DFT results

| crystal | system | method | remark | result |
|---|---|---|---|---|
| V-for-Ti substitution in amorphous Ti42Si8N50 | average over sites | RPBE on r2SCAN geometries | not checked against measurements; a learned potential made the glass; other atoms move most in some hops; sites were chosen for an easy hop of the host's atom | activation barrier for a jump into an adjacent vacant Ti site 1.09 eV; ΔQ relative to Ti self-diffusion (ΔE_m − E_b, vacancy mechanism, E_b > 0 for attraction) 0.09 eV |
| substitutional tin on an titanium site in a-Ti47N33O20 | average over sites | PBEsol on r2SCAN geometries | not checked against measurements; a learned potential made the glass; some hops don't start from their lowest state; sites were chosen for an easy hop of the host's atom | activation barrier for a jump into an adjacent vacant Ti site 0.55 eV |